{"compound": "PbTaSe2", "space_group": "P-6m2", "method": "r²SCAN", "average QTAIM charge of Pb [e]": 0.32, "average QTAIM charge of Ta [e]": 1.53, "average QTAIM charge of Se [e]": -0.92}